Crystal & Space group & System & Method & Remark & Result \\
\hline
AgCo5Al6 & Cmmm & - & SevenNet-l3i5 (machine-learned potential) & - & frequency of the lowest Γ-point optical mode (negative values denote imaginary frequencies) 90.79 1/cm \\
TiSn & P63/mmc & - & vdW-DF-cx & - & frequency of the lowest Γ-point optical mode (negative values denote imaginary frequencies) 14.80 1/cm \\
TaSbO5 & Pmc21 & - & PET-OMat-S (machine-learned potential) & doubtful & frequency of the lowest Γ-point optical mode (negative values denote imaginary frequencies) 22.69 1/cm \\
Cr3As & Pm-3n & - & SOGGA & - & frequency of the lowest Γ-point optical mode (negative values denote imaginary frequencies) 168.0 1/cm \\
MgTaCo2 & Fm-3m & - & PET-OMat-S (machine-learned potential) & - & frequency of the lowest Γ-point optical mode (negative values denote imaginary frequencies) 182.5 1/cm \\
Au3GaTe4 & I-42m & - & PET-OMat-S (machine-learned potential) & - & frequency of the lowest Γ-point optical mode (negative values denote imaginary frequencies) 36.14 1/cm \\
CoPt3 & P4/nmm & - & DFT-PBEsol & - & frequency of the lowest Γ-point optical mode (negative values denote imaginary frequencies) 44.58 1/cm \\
CdZnSe2 & P3m1 & (0001) in-plane biaxial strain of -3.6%, no out-of-plane cell relaxation & PET-OMat-S+D3(BJ) (machine-learned potential) & - & frequency of the lowest Γ-point optical mode (negative values denote imaginary frequencies) 27.53 1/cm \\
Sc2MoO6 & I-42m & - & PET-OMAD-S (machine-learned potential) & - & frequency of the lowest Γ-point optical mode (negative values denote imaginary frequencies) 97.69 1/cm \\
Ga2AlN2P & Imm2 & - & MACE-MPA-0 (machine-learned potential) & - & frequency of the lowest Γ-point optical mode (negative values denote imaginary frequencies) 114.0 1/cm \\
ZrRhPdPt & Pmmm & - & PET-OMat-S (machine-learned potential) & - & frequency of the lowest Γ-point optical mode (negative values denote imaginary frequencies) 125.7 1/cm \\
Sc2In2GaN5 & R-3m & - & PET-OMat-S (machine-learned potential) & - & frequency of the lowest Γ-point optical mode (negative values denote imaginary frequencies) 63.36 1/cm \\
Nd2MnReGa2 & P-4m2 & - & PET-OMat-S (machine-learned potential) & - & frequency of the lowest Γ-point optical mode (negative values denote imaginary frequencies) 60.45 1/cm \\
Pb3Ge7 & I-4m2 & - & PET-OMat-S (machine-learned potential) & - & frequency of the lowest Γ-point optical mode (negative values denote imaginary frequencies) -38.55 1/cm \\
BaSnCl4 & P4/mmm & - & PET-MAD-S 1.6 (machine-learned potential) & - & frequency of the lowest Γ-point optical mode (negative values denote imaginary frequencies) -69.21 1/cm \\
Au4SrAs2 & R-3m & - & PET-MAD-S 1.6 (machine-learned potential) & - & frequency of the lowest Γ-point optical mode (negative values denote imaginary frequencies) -40.04 1/cm \\
In2B3P4Sb & Cm & - & PET-MAD-S 1.6 (machine-learned potential) & - & frequency of the lowest Γ-point optical mode (negative values denote imaginary frequencies) 60.35 1/cm \\
W2RuB2 & P4/mbm & - & SevenNet-0 (machine-learned potential) & - & frequency of the lowest Γ-point optical mode (negative values denote imaginary frequencies) 69.77 1/cm \\
Ir2NiSn & P4/mmm & - & HISS & - & frequency of the lowest Γ-point optical mode (negative values denote imaginary frequencies) 112.8 1/cm \\
AlTa2W5 & Pm & - & MACE-MPA-0 (machine-learned potential) & - & frequency of the lowest Γ-point optical mode (negative values denote imaginary frequencies) 103.4 1/cm \\
Cu3AsTe4 & I-42m & - & PET-MAD-S 1.6 (machine-learned potential) & - & frequency of the lowest Γ-point optical mode (negative values denote imaginary frequencies) 57.97 1/cm \\
MgZr3C2 & P63/mmc & - & PET-OMat-S (machine-learned potential) & - & frequency of the lowest Γ-point optical mode (negative values denote imaginary frequencies) 26.73 1/cm \\
C5H12N2S & P21/c & P = 1 GPa & MACE-MPA-0+D3(BJ) (machine-learned potential) & - & frequency of the lowest Γ-point optical mode (negative values denote imaginary frequencies) 31.39 1/cm \\
Ti2FeIr2PdZn2 & P-4m2 & - & PET-OMat-S (machine-learned potential) & - & frequency of the lowest Γ-point optical mode (negative values denote imaginary frequencies) 98.13 1/cm \\
Sr2Ti3O8 & C2/m & - & rigid-ion Morse (force field) & - & frequency of the lowest Γ-point optical mode (negative values denote imaginary frequencies) 81.51 1/cm \\
ZrGaAl2 & P4/mmm & - & DFT (LDA) & - & frequency of the lowest Γ-point optical mode (negative values denote imaginary frequencies) 129.7 1/cm \\
Ta4NbMo5 & P4/mmm & - & SevenNet-l3i5 (machine-learned potential) & - & frequency of the lowest Γ-point optical mode (negative values denote imaginary frequencies) 43.54 1/cm \\
MnCoPd2Cu8 & I4mm & - & MACE-MPA-0 (machine-learned potential) & - & frequency of the lowest Γ-point optical mode (negative values denote imaginary frequencies) 83.90 1/cm \\
NaMg3CdP3 & Pmm2 & - & DFT-PBEsol & - & frequency of the lowest Γ-point optical mode (negative values denote imaginary frequencies) -59.96 1/cm \\
CaAu2SiSe4 & I222 & - & DFT-PBEsol & doubtful: it relaxed to a cell whose proportions differ from the given one's by over 8% & frequency of the lowest Γ-point optical mode (negative values denote imaginary frequencies) 18.94 1/cm; average high-frequency dielectric constant 8.065; directionally averaged long-wavelength refractive index 2.840 \\
Cr6C5 & C2/m & - & DFT-PBEsol & - & frequency of the lowest Γ-point optical mode (negative values denote imaginary frequencies) 174.1 1/cm \\
ScGaInBN4 & Pm & - & DFT-PBEsol & - & frequency of the lowest Γ-point optical mode (negative values denote imaginary frequencies) -466.9 1/cm; average high-frequency dielectric constant 7.259; directionally averaged long-wavelength refractive index 2.694 \\